Computed values

- otherwise H-covered Si(110), reaction SiH2Cl2(g) → SiH2Cl* + Cl* (dissociative adsorption) at two top atoms that face each other across a trough (bare Si and bare Si), 1.25 nm² cell: r2SCAN+rVV10 length of the new Si-Si bond in the product 2.37 Å, length of the new Cl-Si bond in the product 2.10 Å